Computed values

orthorhombic ScTiGe₄ (space group Amm2, orthorhombic) | PBEsol | volume 17 Å³ per atom
hexagonal CrRu₃ (space group P6₃/mmc, hexagonal) | r2SCAN | volume 13 Å³ per atom